Computed values

## interfacial In dangling bond backed by two P and one O, with H added, in HfO₂ on In-terminated InP(001), 1.0 Å into the InP from interface 2, the lower cation-terminated (001) face of InP against HfO2
r²SCAN results
remark: one site in one model; this method missed its lab check
equilibrium In-H bond length, charge state 0: 1.759 Å
harmonic wavenumber of the In-H stretching vibration for charge state 0: 1638 1/cm
anharmonic In-H stretch LVM frequency, charge state 0: 1572 1/cm
harmonic ν̃(In–D) for defect charge 0: 1164 1/cm
In-D stretch frequency including anharmonicity, defect charge 0: 1130 1/cm